We ran r²SCAN on AgMnTaS4 (Imma) and found that its E_form is -0.9 eV per atom. When Zr4AlSnC2 (P-6m2) is calculated with r²SCAN, the E_form is -0.8 eV per atom. We ran r2SCAN+rVV10 on Cs2CeAsS3Cl2 (Pnma) and found that its E_form is -1.8 eV per atom. When ZrSrLi2Cl8 (P-1) is calculated with r2SCAN+rVV10, the E_form is -2.3 eV per atom. When CrAgF6 (P-1) is calculated with r2SCAN+U, the E_form is -2.2 eV per atom. We ran r2SCAN+rVV10 on PdHg2KBr8 (P-1) and found that its E_form is -0.7 eV per atom. When In3MnRb3Br8 (R-3m) is calculated with r2SCAN+U+rVV10, the E_form is -1.3 eV per atom. We ran r2SCAN+rVV10 on CeTlK2Se4 (P2/m) and found that its E_form is -1.4 eV per atom. We ran r²SCAN on Al2Pt8Nb (C2/m) and found that its E_form is -0.7 eV per atom. We ran r²SCAN on IrRhFeW (I-4m2) and found that its E_form is -0.2 eV per atom. We ran r²SCAN on SnRu5Sc2B2 (P4/mbm) and found that its E_form is -0.6 eV per atom. We ran r²SCAN on Ti6TaZn5 (Immm) and found that its E_form is -0.2 eV per atom. We ran r²SCAN on PrCeSbO2 (I4mm) and found that its E_form is -2.9 eV per atom. When ScNi4Ge2 (P42/mnm) is calculated with r²SCAN, the E_form is -0.5 eV per atom. When GaRh3Mn2 (Cmmm) is calculated with r²SCAN, the E_form is -0.6 eV per atom. We ran r²SCAN on IrScBaO6 (P312) and found that its E_form is -2.1 eV per atom.